DFT results

Calculations on a Fe interstitial defect complexed with a substitutional Ga impurity in diamond cubic silicon in Fd-3m, #227 (charge +1, spin 2, about Cs symmetry, nucleus: Si with 4 Si at 2.36 to 2.42 Å and 1 Fe at 2.72 Å, 2.72 Å from the atom with the most spin) with HSE06 (remark: the isotropic part lacks core polarization) yield a Si-29 contact hyperfine constant of -6.12 MHz and a ²⁹Si anisotropic HFCC A_aniso (A∥ = A_iso + 2A_aniso) of -1.40 MHz.